Calculated properties

single Co adatom on Al(111) with Mn in a quarter of its top layer
functional: transition-state theory on PBEsol
remark: not checked against measurements; the adatom is metastable, as it's lower once it enters or rearranges the surface; the adatom is partly embedded, or the surface buckles under it; functionals disagree on its spin; the added element's arrangement is assumed; the prefactor is assumed, and may be tenfold off; only a scale, as the barrier is under 3 kT
exchange frequency per pathway with a surface atom at 400 °C: 1e+12 s⁻¹